Within RPBE, Sc substituting for Al at the asymmetric 35.4° grain boundary (1 -4 1)/(-11 -4 5) (Σ27) in L12 Al3Sc (most stable configuration found, antisite areal density 0.94 nm⁻²) (remark: not checked against measurements) is found to have a total segregation energy divided by the number of antisite atoms (from substitutional sites in bulk Al3Sc, negative if bound) of -1.37 eV.